Simulation summary

formula  system  functional  remark  log10 of the forward rate constant in s⁻¹ (200 °C)  log10 of the forward rate constant in s⁻¹ (300 °C)  log10 of the forward rate constant in s⁻¹ (400 °C)  log10 of the backward rate constant in s⁻¹ (300 °C, per site at unit coverages)  log10 of the reaction probability per collision from the gas (300 °C, if the layer doesn't block it)
the reaction N2H4* → NH2NH* + H* on Ru(0001) precovered with 9.8 NH per nm²  1.02 nm² cell  harmonic transition-state theory on optB88-vdW//rev-vdW-DF2  the same calculation in rev-vdW-DF2 missed its lab check on clean surfaces' barriers; the layer rearranges into a higher form than its reference, and a lower one may exist  3.4  5.1  6.4  9.2  -5.6